Computed values

| compound | space group | theory | V/N [A^3/atom] |
|---|---|---|---|
| MgRb₆F₈ | Fm-3m, no. 225 | r²SCAN | 21.8 |